Simulation summary

PBEsol on r2SCAN+rVV10 geometries predicts that a ferroelectric o-phase (Pca21) Hf0.5Zr0.5O2 (111) layer between two grounded Ru (0001) contacts (6 cation planes thick, ordered alloy, hcp Ru strained to fit the film, abrupt single-domain model, polarization counted from cubic fluorite, with Sr in place of all the outermost cations and 1 O removed for each outermost cation at its top interface, polarized toward the top interface) (remark: not checked against measurements; rough, as the potential in the film isn't linear) has a through-thickness electric field in the film (positive along P, negative against it) of 6.7 MV/cm.
RPBE on r2SCAN+rVV10 geometries gives a parallel-plate capacitor of wurtzite-type AlN(0001) with both Pt(111) plates grounded (8 cation planes thick, fcc Pt strained to fit the film, abrupt single-domain model, with 1/3 N added for each outermost cation at its top interface, polarized away from the top interface) (remark: not checked against measurements; an electrode reconstructed) a through-thickness electric field in the film (positive along P, negative against it) of 5.0 MV/cm.
PBEsol on r2SCAN+rVV10 geometries predicts that a shorted capacitor of wurtzite Al0.67Sc0.33N (0001) between Ti-ended TiN(111) electrodes (8 cation planes thick, ordered alloy with zigzag chains of the rarer cation, rock-salt TiN strained to fit the film, single domain, with Ga in place of all the outermost cations at its top interface, polarized away from the top interface) (remark: not checked against measurements; the electrode is strained by up to 5.6%; an interface reacted; carriers spilled into the film in r2SCAN+rVV10, so barriers and fields reflect a pinned band edge, not the interface) has a through-thickness electric field in the film (positive along P, negative against it) of 13.5 MV/cm.
PBEsol on r2SCAN+rVV10 geometries gives the TaN/o-Hf0.5Zr0.5O2/TaN stack in short circuit ((001)-oriented Pca2_1 film, Ta-terminated (111) electrodes) (8 cation planes thick, ordered alloy, rock-salt TaN strained to fit the film, abrupt single-domain model, polarization counted from cubic fluorite, with 1/2 O removed and 1/2 N added for each outermost cation at its top interface, polarized away from the top interface) (remark: not checked against measurements; an electrode reconstructed) a through-thickness electric field in the film (positive along P, negative against it) of 2.4 MV/cm.
LDA on r2SCAN+rVV10 geometries predicts that a ferroelectric o-phase (Pca21) Hf0.5Zr0.5O2 (001) layer between two grounded Mo (110) contacts (bcc Mo strained to fit an ordered-alloy film of 8 cation layers, sharp interfaces, single domain, P defined relative to cubic fluorite, top-electrode interface with 100% Sc substitution in the outermost cation layer and 1/2 O removed per substituent, poled away from the top electrode) (remark: not checked against measurements) has a through-thickness electric field in the film (positive along P, negative against it) of -5.5 MV/cm.
LDA on r2SCAN+rVV10 geometries predicts that a shorted capacitor of polar (Pca21) Hf0.5Zr0.5O2 (001) on Ti-ended TiN(111) and under Ta(110) (8 cation planes thick, ordered alloy, rock-salt TiN and bcc Ta strained to fit the film, abrupt single-domain model, polarization counted from cubic fluorite, polarized toward the top interface) (remark: not checked against measurements) has a through-thickness electric field in the film (positive along P, negative against it) of 3.6 MV/cm.
RPBE on r2SCAN+rVV10 geometries predicts that a ferroelectric o-phase (Pca21) Hf0.5Zr0.5O2 (001) layer between two grounded Ta (110) contacts (8 cation layers, ordered cation arrangement, mismatch taken up by straining the bcc Ta, abrupt interfaces, no domain walls, P = 0 taken at cubic fluorite) (remark: not checked against measurements) has a through-thickness electric field in the film (positive along P, negative against it) of 3.2 MV/cm.
PBEsol on r2SCAN+rVV10 geometries predicts that a shorted capacitor of polar (Pca21) HfO2 (001) between Ti-ended TiN(111) electrodes (8 cation planes thick, rock-salt TiN strained to fit the film, abrupt single-domain model, polarization counted from cubic fluorite, with 1/2 O added and 1/2 H added for each outermost cation at its top interface, polarized toward the top interface) (remark: not checked against measurements) has a through-thickness electric field in the film (positive along P, negative against it) of 0.6 MV/cm.
r2SCAN+rVV10 gives a ferroelectric o-phase (Pca21) HfO2 (001) layer between two grounded W (110) contacts (8 cation planes thick, bcc W strained to fit the film, abrupt single-domain model, polarization counted from cubic fluorite, with 1/2 O removed for each outermost cation at its top interface, polarized toward the top interface) (remark: not checked against measurements) a through-thickness electric field in the film (positive along P, negative against it) of -1.4 MV/cm.
RPBE on r2SCAN+rVV10 geometries gives the MoN/o-Hf0.5Zr0.5O2/MoN stack in short circuit ((001)-oriented Pca2_1 film, N-terminated (0001) electrodes) (single-domain ordered-alloy film of 8 cation layers, abrupt interfaces, NiAs-type MoN coherently strained to the film, cubic fluorite as the polarization reference) (remark: not checked against measurements; the electrode is strained by up to 8.1%; an electrode reconstructed) a through-thickness electric field in the film (positive along P, negative against it) of 4.0 MV/cm.
RPBE on r2SCAN+rVV10 geometries predicts that a shorted capacitor of wurtzite Al0.67Sc0.33N (0001) on Pt(111) and under W-ended WN(0001) (8 cation planes thick, ordered alloy with zigzag chains of the rarer cation, fcc Pt and NiAs-type WN strained to fit the film, abrupt single-domain model, polarized away from the top interface) (remark: not checked against measurements) has a through-thickness electric field in the film (positive along P, negative against it) of 7.9 MV/cm.
r2SCAN+rVV10 gives a parallel-plate capacitor of wurtzite-type Zn0.67Mg0.33O(0001) with both Pd(111) plates grounded (thickness 8 cation planes, cation-ordered alloy (zigzag chains of the less abundant cation), fcc-Pd strained in plane to the ferroelectric, atomically sharp interfaces, monodomain) (remark: not checked against measurements; sensitive to spin) a through-thickness electric field in the film (positive along P, negative against it) of 0.8 MV/cm.
LDA on r2SCAN+rVV10 geometries gives a ferroelectric o-phase (Pca21) Hf0.5Zr0.5O2 (001) layer between two grounded W (110) contacts (N = 8 cation planes, ordered solid solution, bcc W coherently strained to the film, abrupt single-domain slab, P measured from cubic Fm-3m fluorite, one monolayer of Ti in place of the top electrode's first plane, polarized toward the top interface) (remark: not checked against measurements; a band edge is near the Fermi level in r2SCAN+rVV10, so carriers may spill into the film) a through-thickness electric field in the film (positive along P, negative against it) of -4.9 MV/cm.
PBEsol in Quantum ESPRESSO on r2SCAN+rVV10 geometries predicts that a shorted capacitor of polar (Pca21) HfO2 (001) between Co-ended CoSi2(001) electrodes (8 cation planes thick, fluorite-type CoSi2 strained to fit the film, abrupt single-domain model, polarization counted from cubic fluorite) (remark: not checked against measurements; the electrode is strained by up to 5.6%) has a through-thickness electric field in the film (positive along P, negative against it) of 8.9 MV/cm.
RPBE on r2SCAN+rVV10 geometries gives the NiSi2(001)/Pca2_1-ZrO2(001)/NiSi2(001) junction in short circuit with Ni termination of both electrodes (8 cation planes in the film, lattice mismatch taken up by straining the CaF2-type NiSi2, sharp-interface monodomain model, polarization relative to the cubic fluorite parent) (remark: not checked against measurements; the electrode is strained by up to 5.8%) a through-thickness electric field in the film (positive along P, negative against it) of 3.3 MV/cm.
r2SCAN+rVV10 gives a shorted capacitor of tetragonal (P4mm) PbTiO3 (001) between Ru(0001) electrodes (11 cation planes thick, ending in TiO2, hcp Ru strained to fit the film, abrupt single-domain model) (remark: not checked against measurements; a band edge is near the Fermi level in r2SCAN+rVV10, so carriers may spill into the film) a through-thickness electric field in the film (positive along P, negative against it) of -0.9 MV/cm.